Crystal & Space group & System & Theory & Remark & Result & observed \\
\hline
LiCaSb & P4/nmm & +1% biaxial strain in the (001) plane & WC & without LO-TO splitting & highest zone-center phonon frequency 393 cm-1 & - \\
Sc2Se2Te & - & 2D form, isotropic in-plane strain of +1.2% & DFT (r2SCAN) & - & lowest optical phonon at the zone centre (negative if imaginary) 58.35 cm⁻¹ & - \\
rock-salt SnS & Fm-3m & - & DFT-PBE & doubtful: it includes the strain energy of another functional's geometry & energy relative to the Pnma structure 15.98 meV/atom & - \\
LaRu3Si2 & P6/mmm & (10-10) plane strained biaxially by +2%, remaining dimensions unchanged & DFT-PBE & - & density of states within about 0.2 eV of the Fermi level 0.983 states/eV per atom & - \\
Tb3IrNi2Ga8 & Immm & - & DFT-PBE & - & lattice constant a 4.159 Å; lattice constant b 9.846 Å; lattice constant c 12.07 Å & - \\
cubic CaRuO3 & Pm-3m & - & DFT (r2SCAN) & - & formation energy -1.93 eV/atom & - \\
AlAs & - & uniaxially strained by -2% along [111] & DFT-PBE & - & calculated smallest direct gap 1.708 eV & unstrained AlAs (F-43m): smallest direct gap 3.1 eV (0 K, at zone centre) \\
ScGaGeSiO7 & P1 & under biaxial strain of -2% in the (001) plane & optB88-vdW & - & calculated band gap 4.11 eV & - \\
wurtzite SiGe & P63mc & +2.4% biaxial strain in the (11-20) plane & Tersoff (force field) & - & lowest optical phonon at the zone centre (negative if imaginary) 126.5 cm⁻¹ & - \\
ZrTi3O8 & P2/m & - & DFT (r2SCAN) & without LO-TO splitting & highest zone-center phonon frequency 805 cm-1 & - \\
PdNiGe2 & Pmn21 & -1.2% uniaxial strain along [010] & PET-OMat-S (machine-learned potential) & - & volume 15.2 Å³/atom & - \\
YTaO4 & P-4m2 & P = 2.5 GPa & GW (G0W0 from PBE) & - & calculated band gap 3.71 eV & YTaO4 (phase not stated) at ambient pressure: optical gap 5.2 eV (luminescence excitation spectrum) \\